Computed values

1. CH2C(O)CHC(O)CHO adsorbed on Cu(111): rev-vdW-DF2 (remark: some starts fell apart, so it may be short-lived) net atoms-in-molecules (AIM) charge of the adsorbate -1.40 e, ΔΦ upon adsorption (1 adsorbate per 0.9 nm²) -0.31 eV, largest harmonic frequency of the adsorbed species 3092 cm⁻¹
2. the second intermediate in the aqueous cleavage of the Ti-O bond of Ti(OH)2F-OTi(OH)3 (a cluster model of TiO2) by H2O2 (keeping its O-O bond), 3 further explicit waters, etchant at 1 mol/L, a path on which the metal first binds the new group; at this point: with the bond whole and a new group other than water on the metal: B3LYP-D4/C-PCM Ti–O distance to the leaving group 1.792 Å
3. Ti(N(CH3)2)4 adsorbed on Si/Ti-terminated C54-TiSi2(131) (axes a < b < c): rev-vdW-DF2 (remark: this method missed its lab check on binding energies; some starts fell apart, so it may be short-lived) ΔG_ads (harmonic approximation, 200 °C, 10 Pa) -0.79 eV, ΔG_ads (harmonic approximation, 300 °C, 10 Pa) -0.38 eV, ΔG_ads (harmonic approximation, 400 °C, 10 Pa) 0.02 eV
4. amorphous SiO₂ with 4.1 OH/nm², reaction O-H* + Mo(C6H6)2 → O-Mo(C6H6)(C6H6·H)* at a full inhibitor layer of acetic acid (bound by AcOH + OH* → C2H3O2* + H2O; 3.4 per nm²), 1.45 nm² supercell: r2SCAN+rVV10 (remark: not checked against measurements; one patch of a glass that a learned potential made; the slab has a lower form) Ea from the adsorbed state 2.58 eV
5. HZO (space group Pc, monoclinic), W atom occupying a Hf lattice site, μ_tot(q = +2) = 0 μB, μ_tot(q = +1) = 1 μB: r2SCAN + one-dimensional multiphonon theory with HSE06 coupling (remark: the host also self-traps holes; other routes probably dominate; such values missed their lab check badly, and real capture can be far faster) direct NMP hole capture cross section, 300 K, charge state +1 9.2e-24 cm²
6. gas-phase reaction AsPh3 → AsPh2 + Ph: a collision-limit estimate on PBE0-D3(BJ) (remark: not checked against measurements) upper bound on log10(k∞/s⁻¹) at 200 °C -12.6, upper bound on log10(k∞/s⁻¹) at 300 °C -6.8, upper bound on log10(k∞/s⁻¹) at 400 °C -2.7
7. rutile TiO₂ with 2 Al_Ti and 1 V_O per 8-f.u. cell, pseudomorphic (001) film on RuO₂, lowest-energy arrangement identified, monoclinic Cm, parent rutile axes, a ≤ b: PBEsol on r2SCAN+rVV10 geometries (remark: this method missed its lab check) ε∞,aa 5.69, ion-clamped dielectric constant along b 5.69, optical permittivity ε∞ along c 6.53
8. atomic Si adsorbed on Si-terminated tetragonal MoSi2(112) precovered with 4.8 Si per nm², surface cell area 1.24 nm²: r2SCAN+rVV10//rev-vdW-DF2 (remark: the same calculation in rev-vdW-DF2 missed its lab check on clean surfaces; an adsorbed state may be short-lived) formation energy referenced to gas-phase SiH₄ and H₂ -0.11 eV, change in adsorption energy relative to the clean surface (positive = weaker binding) -0.04 eV